Computed values

According to DFT (r2SCAN), a (101̄1)-oriented surface of Bi2 Ca1 Zn2 in P3̄m1 (3.5 Å film) has an ionization energy of 4.2 eV.

At the DFT (r2SCAN) level, a (100)-oriented surface of Cd1 S2 Zn1 in Pmn2₁ (7.9 Å film) shows an ionization energy of 6.4 eV.

According to DFT-PBEsol, a neutral S-site vacancy (site 2 of 4) in a sheet of scandium thiophosphate (36-atom cell) (remark: doubtful) has an ionization energy of 6.0 eV.

According to optB88-vdW, a (112̄0)-oriented surface of Cd1 Pb2 Te3 in P3̄m1 (11.1 Å film) has an ionization energy of 4.9 eV.